Simulation summary

Within r²SCAN, chalcopyrite magnesium silicon nitride is found to have a density of 3.16 g/cm³, an energy above competing phases of 33 meV/atom and a cohesive energy of 5.33 eV/atom. As measured, MgSiN2 (Pna21) has a density of 3.12 g/cm³ (X-ray density, X-ray powder diffraction).